DFT results

Q: What does PBE0-D3(BJ)//ωB97X-D3(BJ) give for the reactant complex of the gas-phase reaction RuCp2 + SiH(OSiH3)3 → RuHCp + Si(OSiH3)3(cyclo[CHCHCHCHCH]) (singlet; second reactant: a molecular model of a hydride; surface modeled: silica) (remark: not checked against measurements)?
A: The enthalpy at 298 K relative to the separated reactants is 94.3 kJ/mol.

Task: estimate the HSE06 on r²SCAN geometries result for an O atom (bonded to 3 In; 2.53 Å from the defect) at interstitial H (charge -1; as H on metal; nearest metals In at 1.9 Å, In at 2.2 Å, In at 2.5 Å, In at 3.4 Å and In at 3.6 Å) in a-InGaZnO (In:Ga:Zn = 10:1:1) (remark: such values missed their lab check; a learned potential made the glass; usually not the lowest form at this charge; includes a lasting rearrangement of the glass).
Answer: quadrupole coupling C_Q of ¹⁷O 5.79 MHz

Task: estimate the rev-vdW-DF2//r²SCAN+rVV10 result for the ligand transfer F* + AlCl(CH3)2 → Cl* + AlF(CH3)2, which hands Cl to a top Zn atom (originally bonded to 4 F and 1 O) on fluorinated w-ZnO(10-10) (11.9 F/nm²) (surface unit cell of 1.34 nm²) (remark: r2SCAN+rVV10 missed its lab check on barriers; a higher saddle may lie on the way; a lower path may exist; the surface is metastable, as it has a lower form).
Answer: activation barrier (from the adsorbed state) 0.31 eV, transition-state energy (relative to the separated reactants) -1.38 eV, reverse barrier (from the adsorbed products) 0.82 eV and overall barrier (largest rise from any state to a later one, desorption included) 1.40 eV

Q: What does r²SCAN+rVV10 give for Ca+Ti co-substituted GaN in the zinc blende structure (cation site fractions: Ca 4.17%, Ti 4.17%) (zero stress, one Ga44Ca2Ti2N48 special quasirandom structure (SQS)) (remark: not checked against measurements)?
A: The lattice constant a is 4.524 Å.

Task: estimate the transition-state theory on r²SCAN+rVV10 result for diethyl sulfide adsorbed on bare Ru(0001) surface (1.01 nm² surface unit cell).
Answer: Arrhenius activation energy of molecular desorption (250 °C) 2.34 eV, log10 of the prefactor of molecular desorption in s⁻¹ (250 °C) 17.2, log10 of the rate constant of molecular desorption in s⁻¹ (150 °C) -10.7, log10 of the rate constant of molecular desorption in s⁻¹ (250 °C) -5.4, log10 of the rate constant of molecular desorption in s⁻¹ (350 °C) -1.8 and log10 of the rate constant of molecular desorption in s⁻¹ (450 °C) 0.8

Q: What does harmonic transition-state theory on rev-vdW-DF2 give for the reaction CH3C(C)CH* → CH3CC* + CH* on Ni(111) (remark: this method missed its lab check on barriers)?
A: The log10 of the forward rate constant in s⁻¹ (200 °C) is 3.4, the log10 of the forward rate constant in s⁻¹ (300 °C) is 5.1, the log10 of the forward rate constant in s⁻¹ (400 °C) is 6.3 and the log10 of the backward rate constant in s⁻¹ (300 °C, per site at unit coverages) is 4.3.

Q: What does CCSD(T)-corrected RPA+rSE//r²SCAN+rVV10 give for AlCl3/h-BN (freestanding monolayer) (non-dissociative adsorption, θ = 0.74 nm⁻²) (remark: not checked against measurements; counts from the monomer, though the vapour can be largely dimers)?
A: The adsorption energy (negative if bound) is -0.73 eV.

Q: What does r2SCAN give for an H atom (neighbours Ga at 1.65 Å (which has 4 O), In at 2.19 Å (4 O), In at 2.28 Å (5 O); nearest O at 2.46 and 2.53 Å) at an O vacancy holding two H (charge +2; as one H on metal and a hydroxyl; the missing O was bonded to 2 In, 1 Ga and 1 Zn; nearest metals Ga at 1.7 Å, Zn at 2.2 Å, In at 2.3 Å, In at 2.3 Å and In at 3.7 Å) in amorphous InGaZnO4 cooled from the melt at 270 K/ps (remark: such values missed their lab check, which had only other elements; a learned potential made the glass)?
A: The quadrupole coupling C_Q of ²H is 0.053 MHz and the field-gradient asymmetry η is 0.23.

Q: What does HSE06 on r²SCAN geometries give for a Ga atom (bonded to 4 O; 3.47 Å from the defect) at interstitial H (charge -1; as H on metal; nearest metals Zn at 1.7 Å, In at 2.0 Å, Ga at 2.5 Å, Zn at 3.0 Å and In at 3.1 Å) in a-InGaZnO (In:Ga:Zn = 4:2:3) (remark: such values missed their lab check; a learned potential made the glass; usually not the lowest form at this charge; includes a lasting rearrangement of the glass)?
A: The quadrupole coupling C_Q of ⁷¹Ga is 16.5 MHz.

Task: estimate the HSE06 on r²SCAN geometries result for an O atom (bonded to 1 In, 1 Ga and 1 Zn; 2.86 Å from the defect) at interstitial H (charge +1; as a hydroxyl; nearest metals Ga at 2.5 Å, Zn at 2.6 Å, Zn at 2.6 Å, Ga at 2.7 Å and In at 2.7 Å) in amorphous In-Ga-Zn oxide (In:Ga:Zn = 1:1:2) (remark: such values missed their lab check; a learned potential made the glass).
Answer: quadrupole coupling C_Q of ¹⁷O -3.14 MHz

Task: estimate the r²SCAN-D4//ωB97X-D3(BJ) result for the gas-phase dissociative electron attachment e⁻ + BMe2(NH2) → BMe(NH2) + CH3⁻ (remark: not checked against measurements).
Answer: thermochemical threshold energy at 0 K 4.20 eV

Q: What does r²SCAN+rVV10 give for Mo(C6H6)2 on β-Si3N4(0001) with 6.0 F and 6.0 NH per nm² (non-dissociative adsorption, θ = 0.67 nm⁻²)?
A: The net Bader charge on the adsorbate is 0.04 e and the vacuum level shift on adsorption is -0.16 eV.